formula & space group & case & functional & remark & result & measured \\
\hline
Ga$_{6}$P$_{2}$As$_{3}$Sb & Pmm2, no. 25 & - & r2SCAN & - & a-axis length 4.010 angstrom; b-axis length 12.05 angstrom; unit cell dimension c 5.659 angstrom; ρ$_{calc}$ 5.021 g/cc; average nearest-neighbor distance 2.418 angstrom; mean P–neighbor distance (4 nearest neighbors) 2.388 angstrom & - \\
Rh$_{5}$PtAl$_{6}$ & C2/m, no. 12 & point defect Sn$_\text{Al}$ (next to 6 Al, 1 Pt and 7 Rh), 1 out of 18 & PBEsol & - & DOS within ~0.4 eV of E$_{F}$ 0.305 states/eV per atom & - \\
Ti$_{5}$Ru$_{6}$Sb(001) slab & Immm, no. 71 & slab thickness = 19.6 Å & r2SCAN+SOC & doubtful: it includes the strain energy of another functional's geometry & surface energy 2.91 J/m² & - \\
RhSbSe4 & C2/m & sheet, 1 layer & HSE06+D3 & - & average nearest-neighbor distance 2.506 angstrom; thickness d from the bottommost to the topmost atom 2.986 angstrom; a-axis length 3.709 angstrom; b-axis length 6.395 angstrom & - \\
Mg$_{5}$CdHg$_{2}$Se$_{8}$ & Cm, no. 8 & - & PBEsol & - & m$_{e}$* 0.09 m_e & - \\
HfSeH$_{2}$ & R3m, no. 160 & point defect V$_\text{H}^{×}$ (site 2 of 2), 32-site supercell & PBEsol & doubtful & net magnetic moment of the simulation cell (spin only) 0.111 μB; largest single-site spin moment (m$_{max}$) 0.007 μB & - \\
Hf$_{4}$NbMoC$_{6}$ & Amm2, no. 38 & - & mBEEF & - & DOS within ~0.4 eV of E$_{F}$ 0.414 states/eV per atom & - \\
Hg5O4Cl2 & Ibam & S substituting for O, 1 in 16 & SevenNet-l3i5 (machine-learned potential) & - & substitutional energy 0.44 eV & - \\
AgCuHgSiS4 & I-4 & (100) surface, 8.3 Å film & r2SCAN & - & E$_{vac}$ − E$_{CBM}$ 5.73 eV & - \\
Co$_{2}$Sn$_{3}$ & P6$_{3}$/mmc, no. 194 & - & PBEsol & - & atomic volume 18.0 Å³ per atom & - \\
HfTiInAl & I4/mmm, no. 139 & - & LDA & doubtful: it includes the strain energy of another functional's geometry & E$_{form}$ -0.33 eV atom⁻¹ & - \\
BaSrW$_{2}$O$_{8}$(100) slab & I-4m2, no. 119 & slab thickness = 7.8 Å & HSE06 & - & average nearest-neighbor distance 1.901 angstrom; z$_{max}$ − z$_{min}$ of the slab's atomic positions 6.706 angstrom; shortest interatomic contact 1.738 angstrom & - \\
RhCoCu2Al6 & P3m1 & (11-20) surface, 8.1 Å film & HSE06 & - & calculated bandgap energy 0.00 eV & - \\
CoPt3 & - & (111) film, about 11 Å thick, with Zn for the outermost Co & PBEsol+DMFT & - & largest paramagnetic-state d-shell local moment at long times 1.704 μB; maximum short-time (τ = 0) d-shell moment 1.940 μB & - \\
Fe2Co3 & R-3m & (0001) surface, 10.1 Å film & PBEsol & not the ground state & DOS within ~0.2 eV of E$_{F}$ 1.376 states/eV per atom; spin polarization around the Fermi energy -57.89 %; largest single-site spin moment (m$_{max}$) 2.313 μB & - \\
ZrNiSi & Pnma, no. 62 & point defect Zr$_\text{Ni}^{×}$, relative to the pure elements, supercell of 24 atoms & AM05 & doubtful: it includes the strain energy of another functional's geometry & defect formation enthalpy ΔH$_{f}$ 2.30 eV & - \\
Cd$_{3}$Hg$_{2}$S$_{4}$Se(100) slab & I-4m2, no. 119 & slab thickness = 8.3 Å & LDA & - & E$_{vac}$ − E$_{CBM}$ 4.77 eV & - \\
AlAs & - & point defect Ni$_\text{Al}$, 1 out of 16 & PBEsol+DMFT & - & largest paramagnetic-state d-shell local moment at long times 0.429 μB; maximum short-time (τ = 0) d-shell moment 1.040 μB & - \\
PdTa$_{2}$S$_{4}$Te$_{2}$ & C2/m, no. 12 & - & LDA & - & DOS within ~0.4 eV of E$_{F}$ 0.219 states/eV per atom & - \\
Hf$_{4}$ZrS$_{10}$ & P-3m1, no. 164 & point defect Zr$_\text{i}^{×}$, relative to the pure elements, supercell of 60 atoms & LDA & doubtful: it includes the strain energy of another functional's geometry & defect formation enthalpy ΔH$_{f}$ -2.20 eV & - \\
1T-NbSe$_{2}$ & - & - & LDA & - & DOS within ~0.4 eV of E$_{F}$ 0.525 states/eV per atom & - \\
YZr$_{5}$Zn$_{6}$ & Immm, no. 71 & point defect V$_\text{Zr}^{×}$ (site 1 of 3), 24-site supercell & r2SCAN & - & mean outward NN displacement Δr around the defect -0.175 angstrom; maximum host-atom displacement 0.221 angstrom & - \\
Mo2CoNi3Si6 & Pm & - & PBEsol & - & calculated bandgap energy 0.00 eV & - \\
SnO(010) slab & P2$_{1}$2$_{1}$2$_{1}$, no. 19 & slab thickness = 13.6 Å & HSE06 & - & E$_{vac}$ − E$_{CBM}$ 3.34 eV & SnO (P4/nmm): electron affinity 3.8 eV (printed film about 4 nm thick, UPS) \\